tetragonal molybdenum monoboride (110) surface (I4₁/amd), 5.5 Å thin film by LDA → work function 5.03 eV
mackinawite (FeS) (P4/nmm), sheet, 2 layers by PBE+rVV10L (remark: doubtful) → work function 4.91 eV